DFT results

With PET-OMat-S (machine-learned potential), we obtain for the point defect W<sub>In</sub> in tetragonal AIS (1 in every 8 substituted) a substitution energy E<sub>sub</sub> of 2.45 eV.
With PET-MAD-S 1.6 (machine-learned potential), we obtain for Cu<sub>16</sub>AgLi (C2/m, #12) an enthalpy of formation of 0.02 eV/atom.
With DFT-PBEsol, we obtain for a Pb<sub>4</sub>AsI<sub>5</sub>(010) slab (C2/m, #12) (d<sub>slab</sub> = 8.9 Å) a γ<sub>surf</sub> of 0.23 J/m².
With DFT-HSE06, we obtain for Rh4Al (I4/m) a DOS within ~0.2 eV of E<sub>F</sub> of 0.675 states/eV per atom.